Simulation summary

When monoclinic SrBaSiO4 (space group P2_1/m, no. 11) is calculated with r²SCAN, the net spin moment is 0.00 μB/atom.
We ran r²SCAN on monoclinic TiBa2OF6 (space group Cc, no. 9) and found that its calculated energy band gap is 4.11 eV.
When cubic Ir3Ca (space group Pm-3m, no. 221) is calculated with r²SCAN, the density ρ is 16.07 g cm⁻³, the cohesive energy of the solid is 5.82 eV/atom and the N(E_F) is 0.794 per eV per atom.
We ran r²SCAN on monoclinic TiMnSm2O6 (space group P2_1/c, no. 14) and found that its largest altermagnetic band splitting is 0.12 eV, its average altermagnetic spin splitting is 0.048 eV and its energy of the lowest non-altermagnetic order relative to the lowest altermagnetic order is -5.0 meV per magnetic atom.
We ran r²SCAN on tetragonal Ca2Na (space group P4/nmm, no. 129) and found that its net spin moment is 0.00 μB/atom.
When a (1 1 -1)-oriented surface of monoclinic V5Ti (space group C2/m, no. 12) is calculated with PBEsol, the surface energy σ is 2.60 J/m^2.
We ran rev-vdW-DF2 on 1T-ZrTe2 and found that its volume is 29.8 Å³ per atom.
When monoclinic Er2OS2 (space group P2_1/c, no. 14) is calculated with AMSET (on r²SCAN's bands), the electron mobility (μ_e) of the cell's absorber is 4.2 cm²/Vs and the hole mobility in the cell is 13.8 cm²/Vs.